Crystal & System & Functional & Remark & Result \\
\hline
HF-induced splitting of Si(OSiH$_{3}$)F$_{2}$-OSiH$_{3}$ (SiO$_{2}$ model cluster) at its Si–O bond under aqueous conditions & microsolvated by 4 extra waters, 1 mol/L etchant, associative route & PBE0-D3(BJ)/SMD//B3LYP-D4 & this method missed its lab check; in ωB97M-V/SMD it lies below a neighboring minimum, so is no barrier from that side & Gibbs energy ΔG of transition state 3 (hydrogen transfer step) with respect to infinitely separated reactants at 25 °C 46.3 kJ mol⁻¹ \\
aqueous-phase Si–H bond breaking induced by OH⁻ in the Si(GeH$_{3}$)$_{3}$–H cluster representing SiGe & microsolvated by 3 extra waters, 1 mol/L etchant, associative route & LC-ωPBE-D3(BJ)/SMD//B3LYP-D4 & this method missed its lab check; in ωB97M-V/SMD it lies below a neighboring minimum, so is no barrier from that side & Gibbs energy ΔG of transition state 3 (hydrogen transfer step) with respect to infinitely separated reactants at 25 °C 70.1 kJ mol⁻¹ \\
oxidation by the HO$_{2}$⁻ anion in water of the Ge-Si bond in a Ge(OSiH$_{3}$)$_{3}$-SiH$_{3}$ cluster representing SiGe with a native oxide layer & extra explicit H2O: 3, etchant: 1 mol/L, reaction type: multistep oxidation & ωB97M-V/SMD//B3LYP-D4 & this method missed its lab check; in ωB97M-V/SMD it lies below a neighboring minimum, so is no barrier from that side & Gibbs free energy of TS3 (Ge-Si bond cleavage) relative to the separated reactants at 25 °C -12.1 kJ mol⁻¹ \\
aqueous cleavage of the Si-O bond of Si(OH)-O at a corner of the prism Si6O9, on the edge between its two triangles, whose other corners bear H (a cluster model of SiO2) by HF2⁻ & microsolvated by 3 extra waters, 1 mol/L etchant, associative route & ωB97M-V/C-PCM//B3LYP-D4 & this method missed its lab check; in ωB97M-V/SMD it lies below a neighboring minimum, so is no barrier from that side & Gibbs energy of the third activated complex (breaking of the Si-O bond and transfer of H) minus that of the separated reactants at 25 °C 46.2 kJ mol⁻¹ \\
aqueous cleavage of the Si-N bond of Si(NH2)2-NH in the ring Si(NH2)2NH(SiH2NH) (a cluster model of silicon nitride) by F⁻ & microsolvated by 3 extra waters, 1 mol/L etchant, associative route & r2SCAN-D4/SMD//B3LYP-D4 & this method missed its lab check; in ωB97M-V/SMD it lies below a neighboring minimum, so is no barrier from that side & Gibbs energy of the third activated complex (breaking of the Si-N bond and transfer of H) minus that of the separated reactants at 25 °C 6.0 kJ mol⁻¹ \\
rupture of the Si–N linkage of Si(NH$_{2}$)$_{3}$–NH$_{2}$ (a molecular model of silicon nitride) by H$_{3}$PO$_{4}$ and H$_{3}$O⁺ acting together in water & 3 additional explicit water molecules, 1 M preassociated etchant, associative pathway & ωB97M-V/C-PCM//B3LYP-D4 & this method missed its lab check & Gibbs free energy of TS3 (Si-O bond formation) relative to the separated reactants at 25 °C -92.1 kJ mol⁻¹; ΔG(separated reactants → adduct Int4) at 25 °C -144.0 kJ mol⁻¹; relative Gibbs energy of intermediate 5 (adduct, 25 °C, separated reactants = 0) -138.3 kJ mol⁻¹; relative free energy ΔG of the adduct intermediate Int6 at 25 °C with the separated reactants taken as zero -191.4 kJ mol⁻¹; ΔG of TS5 (Si–N cleavage) vs. separated reactants at 25 °C -125.3 kJ mol⁻¹; Gibbs energy ΔG of the post-reactive complex relative to the reactants at infinite separation (25 °C) -192.5 kJ mol⁻¹ \\
aqueous HF + HCl etch step that breaks the Si-O bond of the SiO$_{2}$ model cluster Si(OSiH$_{3}$)$_{2}$(OH)-OSiH$_{3}$ & 3 additional explicit water molecules, 1 M preassociated etchant, associative pathway & ωB97M-V/C-PCM//B3LYP-D4 & this method missed its lab check; in ωB97M-V/SMD it lies below a neighboring minimum, so is no barrier from that side; a structure keeps a stray imaginary mode & Gibbs energy ΔG of transition state 3 (hydrogen transfer step) with respect to infinitely separated reactants at 25 °C 37.2 kJ mol⁻¹ \\
cleavage of the Si–Si bond in the Si cluster model SiH$_{2}$(SiH$_{3}$)-SiH$_{3}$ by aqueous HF$_{2}$⁻ & microsolvated by 3 extra waters, 1 mol/L etchant, associative route & r2SCAN-D4/SMD//B3LYP-D4 & this method missed its lab check; in ωB97M-V/SMD it lies below a neighboring minimum, so is no barrier from that side & free energy of the third transition state (Si–F bond forming, hydrogen transfer) with respect to the isolated reactants at 25 °C 103.0 kJ mol⁻¹ \\
the aqueous cleavage of the Ge-Ge bond of Ge(GeH3)(OH)2-GeH3 (a cluster model of germanium) by H3PO4 & 3 further explicit waters, etchant at 1 mol/L, associative path & ωB97M-V/SMD//B3LYP-D4 & this method missed its lab check; in ωB97M-V/SMD it lies below a neighboring minimum, so is no barrier from that side & Gibbs free energy of TS3 (2 H transfers) relative to the separated reactants at 25 °C 118.5 kJ mol⁻¹ \\
oxidation of the Ge–Si bond in SiGe (modeled as a GeH$_{2}$(SiH$_{3}$)-SiH$_{3}$ cluster) by H$_{2}$O$_{2}$ together with F⁻ in aqueous solution & stepwise oxidation by 1 molar preassociated etchant with 3 added explicit waters & ωB97M-V/SMD//B3LYP-D4 & this method missed its lab check; no saddle was found, so a constrained structure stands in for it & Gibbs free energy of TS3 (Si-O bond formation) relative to the separated reactants at 25 °C 53.8 kJ mol⁻¹ \\
the aqueous cleavage of the Si-O bond of Si(OH)-O at a corner of the prism Si6O9, on the edge between its two triangles, whose other corners bear H (a cluster model of SiO2) by acid hydrolysis with H3O⁺ & 3 further explicit waters, etchant at 1 mol/L, associative path & PBE0-D3(BJ)/SMD//B3LYP-D4 & this method missed its lab check; in ωB97M-V/SMD it lies below a neighboring minimum, so is no barrier from that side; probably too high, as the hydronium must stay beside the bond & Gibbs energy of the third activated complex (breaking of the Si-O bond and transfer of H) minus that of the separated reactants at 25 °C 99.6 kJ mol⁻¹ \\
rupture of the Si–N linkage of Si(NH$_{2}$)$_{3}$-N(SiH$_{3}$)$_{2}$, a molecular model of silicon nitride, by HF together with HCl in aqueous medium & 3 additional explicit water molecules, 1 M preassociated etchant, associative pathway & ωB97M-V/SMD//B3LYP-D4 & this method missed its lab check; in ωB97M-V/SMD it lies below a neighboring minimum, so is no barrier from that side & Gibbs energy ΔG of transition state 3 (hydrogen transfer step) with respect to infinitely separated reactants at 25 °C -78.2 kJ mol⁻¹ \\